DFT results

Q: What does r²SCAN give for Cs₂GaF₅ [P4/mmm, No. 123]?
A: The in-plane (ab) electron effective mass is 0.54 m0 and the electron effective mass along the c axis is 0.65 m0.

Task: estimate the r²SCAN+U result for nickel orthotellurate (Ni₃TeO₆) [P2₁/c, No. 14].
Answer: n(Ni 3d) per atom summed over filled states 8.2, Ni 3d-band center vs. VBM (occupied states) -2.79 eV, n(Te 5s) per atom summed over filled states 0.7, Te 5s-band center vs. VBM (occupied states) -10.09 eV, n(Te 5p) per atom summed over filled states 1.2 and Te 5p-band center vs. VBM (occupied states) -6.00 eV